With HSE06 on r2SCAN geometries, we obtain for an O atom (bonded to 3 In at 2.06 to 2.13 Å) in non-crystalline InGaZnO4 formed by cooling at 270 kelvin per picosecond (defect-free, quenched sample 2) (remark: such values missed their lab check; a learned potential made the glass) a nuclear quadrupole coupling constant C_Q of ¹⁷O of 3.77 MHz.